rhombohedral Al1 As1 Ga1 N1 [#160] | r²SCAN+rVV10 (remark: doubtful) | mean magnitude of the group velocity on the Fermi surface: 8.989 10⁵ m/s
TeSe5 [P1], -2% uniaxial strain along [001] | DFT-PBEsol (remark: without LO-TO splitting) | highest phonon wavenumber at q = 0 (without LO–TO splitting): 207 1/cm
cubic zirconium selenide ZrSe2 [#225] | DFT-PBE | mass per unit volume: 5.758 g cm⁻³ | nearest-neighbor distance averaged over all atoms: 2.858 Å | lattice parameter a: 6.599 Å | Se-site bond length averaged over the 4 nearest neighbours: 2.858 Å; vs experiment: ZrSe2 (P-3m1): density 5.47 g/cm³
cubic ReRu intermetallic [#221] | MACE-MPA-0 (machine-learned potential) | V/N: 15 Å³ per atom
rhombohedral ordered CdSe0.25Te0.75 [#160] | Stillinger-Weber (force field) | total energy with respect to the Cm structure: 2.88 meV per atom
monoclinic cesium vanadium tungsten oxide Cs2VW3O12 [#8] | PBE+U | net magnetization: 0.1 Bohr magnetons per atom
triclinic rubidium manganese oxide Rb4MnO3 [#2] | DFT (r2SCAN) | net magnetization: 0.0 Bohr magnetons per atom
hexagonal titanium oxide TiO2 [#180] | GLLB-SC | calculated energy band gap: 5.9 eV; vs experiment: TiO2 (phase not stated): band gap 3.05 eV (above 800 K)